rhombohedral NaBa3RuO6 (R-3c) was studied in HSE06 with independent particles, at long wavelengths, where its static birefringence Δn (HSE06, IPA) equals 0.016 and its n(0) (HSE06, IPA) equals 2.09.